Within r2SCAN+rVV10, fluorinated rutile GeO2(110), with 5.6 terminal F and 5.6 bridging F per nm², after adsorbing 1.9 HF per nm² (1.07 nm² cell) (remark: from a provisional projection; sensitive to the slab's thickness) is found to have a mean F-H ICOHP (added F bonded to 1 H) of -9.32 eV and a mean F-H bond order ICOBI (added F bonded to 1 H) of 0.67.